Computed values

Crystal  Theory  Electron effective mass [m_e]
orthorhombic AgCsCl2  SCAN  0.39